DFT results

The reaction O-[C4H12NSi]* + HfCpCl3 → O-Hf(C5H5)Cl2* + [C4H12NSi]Cl (HfCpCl3 = trichloro(cyclopentadienyl)hafnium) at a full inhibitor layer of bis(dimethylamino)dimethylsilane (bound by SiMe2(NMe2)2 + H* → SiC4H12N* + C2H7N; 2.1 per nm²) on amorphous SiO2 surface with an OH density of 4.1 nm⁻² (lateral cell area 1.45 nm², under 10 Pa of gas) was studied in transition-state theory on HSE06-D3(BJ)//r²SCAN+rVV10 (remark: not checked against measurements; one patch of a glass that a learned potential made; the slab has a lower form; with estimated vibrations), where its log10 of the surface reaction rate constant relative to the adsorbed state, k in s⁻¹, T = 250 °C equals -12.3.

The reaction Mo(CO)6 → Mo(CO)5* + CO at a full inhibitor layer of pivalic acid (bound by tBuCOOH + NH2* → C5H9O2* + NH3; 3.4 per nm²) on NH2/NH-terminated amorphous Si3N4 (4.3 NH2/nm², 4.3 NH/nm²) (lateral cell area 1.16 nm², under 10 Pa of gas) was studied in transition-state theory on rev-vdW-DF2//r²SCAN+rVV10 (remark: not checked against measurements; from a constrained structure, not a true saddle; its edge-sharing tetrahedra may be unusually reactive; one patch of a glass that a learned potential made; the slab has a lower form; with estimated vibrations), where its log10 of the surface reaction rate constant relative to the adsorbed state, k in s⁻¹, T = 250 °C equals -46.9.

Within transition-state theory on rev-vdW-DF2//r²SCAN+rVV10, the reaction MoCl5 → MoCl4* + Cl* at a full inhibitor layer of trichloro(propyl)silane (bound by Si(nPr)Cl3 + H* → SiC3H7Cl2* + HCl; 2.7 per nm²) on amorphous Al2O3 surface with an OH density of 7.2 nm⁻² (lateral cell area 1.11 nm², under 10 Pa of gas) (remark: not checked against measurements; from a constrained structure, not a true saddle; one patch of a glass that a learned potential made; the slab has a lower form; with estimated vibrations) is found to have a log10 of the surface reaction rate constant relative to the adsorbed state, k in s⁻¹, T = 400 °C of -1.2.

Within transition-state theory on optB88-vdW//r²SCAN+rVV10, the reaction PhSH → SPh* + H* (by S-H scission; PhSH = benzenethiol) on amorphous HfO2 surface with an OH density of 6.7 nm⁻² (lateral cell area 1.19 nm², under 10 Pa of gas) (remark: r2SCAN+rVV10 missed its lab check on sticking probabilities; one patch of a glass that a learned potential made; with estimated vibrations) is found to have a log10 of the surface reaction rate constant relative to the adsorbed state, k in s⁻¹, T = 250 °C of 12.0.

Within transition-state theory on optB88-vdW//r²SCAN+rVV10, the reaction [C5H14NSi]* + HfCp2Cl2 → Cl* + [C5H14NSi]Hf(C5H5)2Cl* (HfCp2Cl2 = dichlorobis(cyclopentadienyl)hafnium) at a full inhibitor layer of (dimethylamino)trimethylsilane (bound by SiMe3(NMe2) → SiC5H14N* + ½ H2; 1.9 per nm²) on clean ruthenium (0001) surface (lateral cell area 1.57 nm², under 10 Pa of gas) (remark: not checked against measurements; an unconfirmed saddle; with estimated vibrations) is found to have a log10 of the surface reaction rate constant relative to the adsorbed state, k in s⁻¹, T = 250 °C of -1.6.

The reaction [C2H5O]* + Mo(CO)6 → [C2H5O]Mo(CO)5* + CO at a full inhibitor layer of ethanol (bound by EtOH → C2H5O* + ½ H2; 6.7 per nm²), less one molecule per cell, on bare W(110) (1.48 nm² cell, gas at 10 Pa) was studied in transition-state theory on optB88-vdW//r²SCAN+rVV10 (remark: not checked against measurements; from a constrained structure, not a true saddle; the reference layer relaxed to a lower form; with estimated vibrations), where its log10 of the surface reaction rate constant relative to the adsorbed state, k in s⁻¹, T = 250 °C equals -29.0.